Computed values

- La1 P1 Sc1 in P4/nmm: DFT-r2SCAN calculated band gap 0.0 eV
- Ga5 Sb1 Sc6 in Cmmm: DFT-r2SCAN calculated band gap 0.0 eV